Formula & Case & Theory & Remark & Quadrupole coupling C_Q of ¹⁷O [MHz] & Field-gradient asymmetry η \\
\hline
non-crystalline InGaZnO$_4$ formed by cooling at 3 kelvin per picosecond & O atom (bonded to 1 Ga and 2 Zn; 2.74 Å from the defect) at an O vacancy holding one H (charge +1; as H on metal; the missing O was bonded to 2 Ga and 1 Zn; nearest metals Ga at 1.8 Å, Ga at 2.0 Å, Zn at 2.7 Å, Zn at 2.9 Å and Zn at 3.2 Å) & r2SCAN & such values missed their lab check; a learned potential made the glass & 5.38 & 0.51 \\